DFT results

1. cubic ordered Ge$_{0.125}$Si$_{0.875}$ [P$\bar{4}$3m, No. 215]: HSE06 lattice thermal conductivity along a at 300 K by the Boltzmann equation in HSE06 70.88 W/(m K), lattice thermal conductivity along b at 300 K by the Boltzmann equation in HSE06 70.88 W/(m K), lattice thermal conductivity along c at 300 K by the Boltzmann equation in HSE06 70.88 W/(m K), free path beyond which half of the heat is carried at 300 K by the Boltzmann equation in HSE06 362.6 nm, mean lattice thermal conductivity with one isotope of each element at 300 K by the Boltzmann equation in HSE06 78.97 W/(m K), share of the heat-carrying phonons' scattering that is by four-phonon collisions at 300 K by the Boltzmann equation in HSE06 5.0 %
2. orthorhombic HfSnO$_{4}$ [Cmmm, No. 65], temperature: 300, grain: 20: Boltzmann equation in r2SCAN mean lattice thermal conductivity at 300 K by the Boltzmann equation in r2SCAN 31.58 W/(m K), lattice thermal conductivity in its worst direction at 300 K by the Boltzmann equation in r2SCAN 24.11 W/(m K), ratio of the best direction's lattice thermal conductivity to the worst's at 300 K by the Boltzmann equation in r2SCAN 1.86, mean width of the phonons, as a share of their frequency, at 300 K by the Boltzmann equation in r2SCAN 1.04 %, share of the lattice thermal conductivity that is tunnelling between modes at 300 K by the Boltzmann equation in r2SCAN 1.05 %, mean lattice thermal conductivity in r2SCAN at 300 K in grains of 20 nm 9.5 W/(m K)
3. GeClF [Pnma]: r2SCAN+D4 volume 21 Å³/atom
4. rhombohedral Ba$_{7}$Sn$_{4}$Sb$_{3}$O$_{21}$ [R$\bar{3}$m, No. 166]: r2SCAN+rVV10 bulk modulus 154 GPa